{"formula": "C20H30Cl2MnN8O4", "sg": "P-1", "xc": "r2SCAN+rVV10", "energy of formation [eV per atom]": -0.2}